DFT results

Mg2AsI in P-3m1
functional: r²SCAN+rVV10
mean electron mass: 0.53 m_e

verneite (Al2Ca3F14Na2)
functional: r²SCAN+rVV10
net moment: 0.00 μB/atom

Li2CdGeO4 in I-4
functional: r2SCAN meta-GGA
density-of-states mass of the electrons: 0.41 mₑ
electron mass in the lightest direction: 0.41 mₑ
electron mass in the heaviest direction: 0.42 mₑ
electrons' distance to the next band at their edge: 3.82 eV
density-of-states mass of the holes: 6.37 mₑ
hole mass in the lightest direction: 2.01 mₑ

Rb3SbTe4 in I-43m, cubic
functional: r²SCAN+rVV10
density: 4.47 g/cm³
energy above competing phases: 21 meV/atom
cohesive energy: 2.73 eV/atom

IrPt2B3 in P-3m1
functional: r2SCAN meta-GGA
energy of formation: -0.18 eV/atom

SnTc2Zr in Fm-3m, cubic
functional: isotropic Eliashberg theory in PBEsol
superconducting temperature by isotropic Eliashberg theory: 1.8 K

ThBC in C2/m
functional: r²SCAN+rVV10
density: 9.34 g/cm³
energy above competing phases: 6 meV/atom
cohesive energy: 7.37 eV/atom
states at Fermi level: 0.36 per eV per atom
expt.: ThBC (P4122): density 9.47 g/cm³ (from unit cell)

Cu3Na3P2 in R-3m, rhombohedral
functional: an optimally tuned hybrid (PBE-based, with a spin-orbit correction)
calculated excess of the least direct gap over the band gap, by the optimally tuned hybrid: 0.25 eV

Tl2Mg(CO3)2 in R-3m
functional: r2SCAN meta-GGA
net moment: 0.00 μB/atom

1T-titanium(IV) sulfide
functional: r²SCAN, for the best-conducting or the mean polarisation
photon energy at which transitions between bands give an ε2 of 1 for the best-conducting or the mean polarisation: 0.53 eV

Te4Th in P4/nmm, tetragonal
functional: r²SCAN with spin-orbit coupling
band gap by r2SCAN with spin-orbit coupling: 0.00 eV

O2TlY in P63/mmc, hexagonal
functional: a calculation of effective masses (r²SCAN on HSE06's structure, without spin-orbit coupling)
distance from the holes' edge to the other spin's: 0.00 eV